DFT results

Formula; Space group; Theory; Remark; Result
KRbSiF2Cl4; Cm; SevenNet-0 (machine-learned potential); -; "highest zone-center phonon frequency of the computed cell 931.5 cm^-1; mixing enthalpy with respect to C2/m Rb2SiF2Cl4 and C2/m K2SiF2Cl4 2.001 meV/atom"
CoLa2NiO6; No. 148; MACE-MPA-0 (machine-learned potential); -; "highest zone-center phonon frequency of the computed cell 384.0 cm^-1; mixing enthalpy with respect to R-3c LaNiO3 and R-3c LaCoO3 -24.27 meV/atom"
ordered InAlTe1.5S1.5; No. 8; rVV10; -; highest zone-center phonon frequency of the computed cell 403.9 cm^-1
ScV3O4Br4; Fmm2; r²SCAN+D3(BJ); -; "highest zone-center phonon frequency of the computed cell 669.2 cm^-1; largest atomic spin magnetic moment 1.653 μ_B; mixing enthalpy with respect to Pmmn ScOBr and Pmmn VOBr 5.820 meV/atom"
Bi2Cl2OSe; No. 8; r²SCAN+D3(BJ); doubtful: the result may have an error that comes from the set-up or the analysis; highest zone-center phonon frequency of the computed cell 399.6 cm^-1
Sr4CaCdO6; C2/m; DFT-r2SCAN; -; "highest zone-center phonon frequency of the computed cell 465.8 cm^-1; mixing enthalpy with respect to P-3m1 Sr2CdO3 and P-3m1 Sr2CaO3 1.251 meV/atom"
As3O2S4Sb; No. 8; r²SCAN+D3(BJ); -; highest zone-center phonon frequency of the computed cell 779.3 cm^-1
AgAu3SeTe; No. 8; r²SCAN+D3(BJ); -; "highest zone-center phonon frequency of the computed cell 217.1 cm^-1; mixing enthalpy with respect to P4mm Ag4TeSe and P4mm Au4TeSe -20.03 meV/atom"
Ba2O4PbSr; No. 65; DFT-r2SCAN; -; highest zone-center phonon frequency of the computed cell 428.7 cm^-1
F2LuS2Sc; No. 74; DFT-HSE06; -; "highest zone-center phonon frequency of the computed cell 415.9 cm^-1; mixing enthalpy with respect to P4/nmm ScSF and P4/nmm LuSF 15.75 meV/atom"
ordered Ba0.5Sr0.5ClBr; No. 99; DFT-PBEsol; -; "highest zone-center phonon frequency of the computed cell 179.4 cm^-1; mixing enthalpy with respect to P4/nmm SrClBr and P4/nmm BaClBr 6.245 meV/atom"
LaO6Y3; No. 8; DFT-PBEsol; -; "highest zone-center phonon frequency of the computed cell 581.6 cm^-1; mixing enthalpy with respect to C2/m Y2O3 and C2/m La2O3 16.60 meV/atom"
Ba3CaBiTe2Br; Immm; DFT-HSE06; -; highest zone-center phonon frequency of the computed cell 141.9 cm^-1
ordered Zn0.25Cd0.75Se0.25S0.5Te0.25; No. 8; DFT-HSE06; -; "highest zone-center phonon frequency of the computed cell 267.5 cm^-1; mixing enthalpy with respect to Cm Zn4SeS2Te and Cm Cd4SeS2Te 25.41 meV/atom"
ordered Cs0.5Rb0.5AsH; No. 8; DFT (LDA); -; highest zone-center phonon frequency of the computed cell 1989 cm^-1
AlMo2; No. 164; MACE-MPA-0 (machine-learned potential); -; highest zone-center phonon frequency of the computed cell 285.6 cm^-1
Ca2GaPt2; No. 12; PET-OMat-S (machine-learned potential); -; highest zone-center phonon frequency of the computed cell 223.4 cm^-1
ordered Ga1.5Al0.5O3; No. 148; DFT-r2SCAN; -; highest zone-center phonon frequency of the computed cell 769.5 cm^-1
BaCl5FSi; No. 107; DFT-r2SCAN; -; highest zone-center phonon frequency of the computed cell 663.7 cm^-1
ORa2S; No. 44; PET-MAD-S 1.6+D3(BJ) (machine-learned potential); -; "highest zone-center phonon frequency of the computed cell 346.4 cm^-1; mixing enthalpy with respect to P63/mmc RaO and P63/mmc RaS 94.67 meV/atom"
ordered Si0.5Ge0.5BiSe3; No. 157; optB88-vdW; -; "highest zone-center phonon frequency of the computed cell 418.3 cm^-1; mixing enthalpy with respect to P-31m SiBiSe3 and P-31m GeBiSe3 -0.300 meV/atom"
ordered Sr0.5Ca0.5F2; No. 123; DFT-PBEsol; -; "highest zone-center phonon frequency of the computed cell 378.5 cm^-1; mixing enthalpy with respect to Fm-3m CaF2 and Fm-3m SrF2 14.54 meV/atom"
ordered Zn0.5Cd0.5O; No. 187; DFT-r2SCAN; -; highest zone-center phonon frequency of the computed cell 566.2 cm^-1
Ba2NiPdO6; P-3m1; DFT-PBEsol; -; highest zone-center phonon frequency of the computed cell 616.7 cm^-1
Al4Cl4S3Se; No. 156; r²SCAN+D3(BJ); -; "highest zone-center phonon frequency of the computed cell 581.6 cm^-1; mixing enthalpy with respect to P3m1 AlSCl and P3m1 AlSeCl 2.034 meV/atom"
Ga2InP3; No. 9; DFT-PBEsol; -; highest zone-center phonon frequency of the computed cell 375.0 cm^-1
ordered BaAl1.5In0.5O4; No. 143; MACE-MPA-0 (machine-learned potential); -; highest zone-center phonon frequency of the computed cell 925.5 cm^-1
LiNbOsSn; No. 216; DFT-PBEsol; -; highest zone-center phonon frequency of the computed cell 417.2 cm^-1
HfPtS3Se; No. 156; rVV10; -; highest zone-center phonon frequency of the computed cell 320.2 cm^-1
P2S; C2/m; rVV10; -; highest zone-center phonon frequency of the computed cell 502.9 cm^-1
Sn3SiO8; P3; DFT-PBEsol; -; highest zone-center phonon frequency of the computed cell 1070 cm^-1
AsCdScSe; No. 160; DFT-r2SCAN; -; highest zone-center phonon frequency of the computed cell 265.3 cm^-1